Simulation summary

Within PBEsol, MgSn2HgTe4 (space group P2/m) is found to have a θD from elastic constants of 173.8 K. CaMg2CdO4 (space group Cmmm, orthorhombic) was studied in HSE06, where its calculated energy gap equals 3.83 eV. Within PBEsol, Cs2AlCl5 (space group P4/mmm, tetragonal) is found to have a shear modulus (VRH average) of 8.44 GPa, a Hill-averaged Young's modulus of 20.85 GPa, an elastic stiffness coefficient c11 of 22.36 GPa, an elastic stiffness coefficient c12 of 1.93 GPa and an elastic stiffness coefficient c13 of 9.14 GPa. Within MACE-MPA-0+D3(BJ) (machine-learned potential), ScBrI2 (space group C2/m) (at 6 GPa) is found to have an average volume per atom of 28.6 Å³/atom. Within HSEsol+SOC, BaAsF (space group Cmcm, orthorhombic) (+2% (001) biaxial strain) is found to have an average volume per atom of 24.2 Å³/atom. Within LDA, SiTe2 (space group I-42d, tetragonal) (remark: doubtful: it relaxed to a cell whose proportions differ from the given one's by over 8%; without LO-TO splitting) is found to have a highest Γ-point phonon frequency of 370 cm-1. Within HSE06, NaGaSnO4 (space group I-4) is found to have a calculated Eg (direct) of 4.162 eV. Within PET-MAD-S 1.6 (machine-learned potential), Al5P2AsN2 (space group I-4m2) (at 1.5 GPa) is found to have an average volume per atom of 15.9 Å³/atom. YSc3Cu4Si4 (space group C2/m, monoclinic) was studied in PET-OMat-S (machine-learned potential), where its shear modulus (VRH average) equals 65.16 GPa, its Hill-averaged Young's modulus equals 160.6 GPa, its Γ-point frequency of the computational cell's topmost phonon branch equals 359.1 cm-1, its Poisson's ratio (Voigt–Reuss–Hill average) equals 0.233, its polycrystalline P-wave velocity equals 6.164 km s⁻¹ and its transverse acoustic velocity vT in polycrystalline form equals 3.639 km s⁻¹. Co2NbSi3 (space group P-4m2) was studied in HSE06, where its average volume per atom equals 13.7 Å³/atom. Within MS0, HfRuRhGa (space group F-43m) is found to have a density of electronic states g(E) within roughly 0.2 eV on either side of the Fermi level of 0.073 states/eV per atom. PbGe (space group Imm2, orthorhombic) was studied in MS2, where its calculated energy gap equals 0.00 eV. Within HSE06, MgZn5S6 (space group P3m1) is found to have a calculated Eg (direct) of 3.507 eV. Within GFN1-xTB (tight binding), SiGe (space group P-6m2) (+1% biaxial strain in the (0001) plane) is found to have an energy relative to the unstrained structure of 2.292 meV/atom and an average in-plane normal stress (+ tensile, − compressive) of 1.550 GPa. ordered Sr0.8Ca0.2O (space group I4/m, tetragonal) was studied in r2SCAN, where its average volume per atom equals 16.5 Å³/atom. Hf4InB2P (space group P-6m2, hexagonal) (keeping the Nb4InB2P lattice) was studied in optB88-vdW, where its density of electronic states g(E) within roughly 0.2 eV on either side of the Fermi level equals 0.480 states/eV per atom.